{"compound": "C₁₆H₁₅CdClN₂O₂S", "space_group": "P-1", "method": "r2SCAN+rVV10", "volume [Å³ per atom]": 10.8}